First-principles data

With r²SCAN, we obtain for Mg2Mo3O8 (space group #186) an average static dielectric constant of 11.4, a mean polar optical phonon energy of 74 meV and a mean energy of the phonon modes ⟨Eph⟩ of 52 meV. With r²SCAN, we obtain for CdS (space group P63mc) an average static dielectric constant of 8.9, a mean polar optical phonon energy of 37 meV and a mean energy of the phonon modes ⟨Eph⟩ of 22 meV. As measured, CdS (hexagonal, P63mc) has a static permittivity of 8.9 (single crystal). Calculations on O5Sc2Ti (space group #36) with r²SCAN yield an average static dielectric constant of 17.2, a mean polar optical phonon energy of 86 meV and a mean energy of the phonon modes ⟨Eph⟩ of 49 meV. Calculations on InNa3O8P2 (space group #12) with r²SCAN yield an average static dielectric constant of 11.2, a mean polar optical phonon energy of 46 meV and a mean energy of the phonon modes ⟨Eph⟩ of 53 meV. Calculations on NbO6Sr2Y (space group #14) with r²SCAN yield an average static dielectric constant of 29.8, a mean polar optical phonon energy of 72 meV and a mean energy of the phonon modes ⟨Eph⟩ of 37 meV. When it is measured, the static permittivity is 32 (ceramic, microwave frequency). With r²SCAN, we obtain for karrooite (MgTi2O5) (space group Cmcm) an average static dielectric constant of 21.7, a mean polar optical phonon energy of 89 meV and a mean energy of the phonon modes ⟨Eph⟩ of 50 meV. In experiments on MgTi2O5 (Cmcm), the static permittivity is 16 (pseudobrookite type, ceramic, 293 K, at 1 MHz). Calculations on Al3InSb4 (space group #215) with r²SCAN yield an average static dielectric constant of 12.5, a mean polar optical phonon energy of 32 meV and a mean energy of the phonon modes ⟨Eph⟩ of 22 meV. With r²SCAN, we obtain for Al2O4Zn spinel an average static dielectric constant of 8.6, a mean polar optical phonon energy of 93 meV and a mean energy of the phonon modes ⟨Eph⟩ of 56 meV. Experiment gives it a static permittivity of 8.5 (spinel, ceramic, microwave frequency). With r²SCAN, we obtain for Ag2CdGeS4 (space group Pmn21) an average static dielectric constant of 9.3, a mean polar optical phonon energy of 30 meV and a mean energy of the phonon modes ⟨Eph⟩ of 22 meV. Calculations on AlGaMgSeTe3 (space group #1) with r²SCAN yield an average static dielectric constant of 9.2, a mean polar optical phonon energy of 31 meV and a mean energy of the phonon modes ⟨Eph⟩ of 20 meV. Calculations on AlCOSc (space group #186) with r²SCAN yield an average static dielectric constant of 18.6, a mean polar optical phonon energy of 83 meV and a mean energy of the phonon modes ⟨Eph⟩ of 53 meV.